Computed values

| formula | symmetry | case | method | remark | result |
|---|---|---|---|---|---|
| amorphous In-Ga-Zn-O (In:Ga:Zn = 5:1:6) | - | Ga atom (bonded to 4 O at 1.82 to 1.89 Å), defect-free, melt-quenched sample 1 | HSE06 on r2SCAN geometries | such values missed their lab check; a learned potential made the glass | ⁷¹Ga quadrupole coupling C_Q (eQV_zz/h) -21.0 MHz |
| NO on the Si-terminated (10-12) surface of TaSi2 | - | - | detailed balance with unit sticking on r2SCAN+rVV10//rev-vdW-DF2 | the same calculation in rev-vdW-DF2 missed its lab check on binding energies; the surface itself rearranges | log10 of the rate constant for desorption in s⁻¹ at 200 °C -13.3; log10 of the rate constant for desorption in s⁻¹ at 300 °C -8.1; log10 of the rate constant for desorption in s⁻¹ at 400 °C -4.4 |
| amorphous TiO2 with 4.1 OH groups per square nanometer and the Mo(CO)5 adsorbate left when Mo(CO)6 reacts and CO leaves | - | reaction Mo(CO)5* + H2 → Mo(CO)5(H2) (which leaves the surface), simulation cell cross-section 1.46 nm² | r2SCAN+rVV10 | one patch of a glass that a learned potential made | Mo–H separation at the saddle point for the bond that forms 2.65 angstrom; dTS(Mo–O) of the bond cleaved in the reaction 3.02 angstrom; lower limit of the transition-state imaginary frequency 171 1/cm; ZPE(TS) − ZPE(separated reactants) 0.07 eV |
| Pca2₁ ZrO2 | - | (001)-oriented layer strained biaxially by +1%, whole-crystal polarization flip in which oxygen goes through the planes of metal atoms, by way of Pbcm | RPA@r2SCAN on r2SCAN+rVV10 geometries | not checked against measurements | ΔEsw (switching barrier) 145.6 meV per formula unit |
| HfO2 (hafnium oxide) | Pca21, orthorhombic | Sn-on-Hf substitution | r2SCAN with HSE06 band edges | such peaks were too low in GaN | emission peak energy for radiative hole capture in charge state -2 3.04 eV |
| Al_Rh in Rh(100) (site depth 1.8 Å) | - | - | rev-vdW-DF2 | this method missed its lab check on pure metals | substitution energy of Al for Rh relative to bulk Al and bulk Rh -1.92 eV; energy of the impurity at this site relative to the same kind of site 3.7 Å deep (negative means more stable here) -0.27 eV |
| Si(111), with one H on each top Si atom, then modified (added H: 6.9 per nm²) | - | recoil ejection of SiH3 from the surface, 3.853 eV of recoil energy imparted along the outward normal to the entire SiH3 moiety, attached via 1 Si–Si bond with its Si lying 0.68 Å beneath the topmost atom, 1.15 nm² simulation cell, 0 K, single run | r2SCAN molecular dynamics | - | sphere-integrated magnetic moment on the SiH3 fragment after 12.41 fs 0.00 Bohr magnetons; sphere-integrated magnetic moment on the SiH3 fragment after 24.79 fs 0.00 Bohr magnetons; sphere-integrated magnetic moment on the SiH3 fragment after 40.15 fs 0.00 Bohr magnetons; sphere-integrated magnetic moment on the SiH3 fragment after 59.95 fs 0.23 Bohr magnetons; sphere-integrated magnetic moment on the SiH3 fragment after 88.55 fs 0.28 Bohr magnetons |
| Nd-doped anatase TiO2 with 2 Nd substituting for Ti and 1 oxygen vacancy per 12 formula units | - | energetically most favorable arrangement found, stress-free cell (P1), referred to ideal anatase axes with a ≤ b, mechanically clamped single-domain response at 0 K | r2SCAN+rVV10 with PBEsol's Born charges and ε∞ | this method missed its lab check; the anatase cell is partly reconstructed | mean static relative permittivity 25.5; static κ along the a axis 29.8; static dielectric constant along b 25.6; c-axis static κ 21.1 |